First-principles data

HSE06 on r²SCAN geometries predicts that K on an interstitial site at the Shockley partial with a 90° angle between Burgers vector and dislocation line in Si in Fd-3m, no. 227 (Burgers vector 1/6⟨112⟩, line along ⟨110⟩, glide plane (111), core structure: glide set, with the double-period reconstruction, one defect per 15.4 Å of line) (remark: the same calculation in r2SCAN missed its lab check) has a segregation energy to the dislocation with EF at VBM + 0.09 eV, sign chosen so that positive means attraction of 2.78 eV and a segregation energy to the dislocation with EF at VBM + 0.97 eV, sign chosen so that positive means attraction of 2.59 eV.